DFT results

Q: What does RPBE//r2SCAN+rVV10 give for the reaction Hf* + 4 CH3OH(g) → Hf vacancy holding 4 H + Hf(OCH3)4(g) at a top Hf atom (originally bonded to 5 O) on uncovered amorphous HfO₂ surface (1.19 nm² cell) (remark: r2SCAN+rVV10 missed its lab check on which materials etch; one patch of a glass that a learned potential made)?
A: The net reaction energy per atom removed is -1.73 eV.

Task: estimate the rev-vdW-DF2//r2SCAN+rVV10 result for the reaction Al* + 3 F* + 2 H2(g) → Al vacancy + AlH2F(g) + 2 HF(g) at a top Al atom (originally bonded to 5 F) on amorphous AlF₃ (1.39 nm² cell) (remark: r2SCAN+rVV10 missed its lab check on which materials etch; one site of one small amorphous model).
Answer: net reaction energy per atom removed 6.97 eV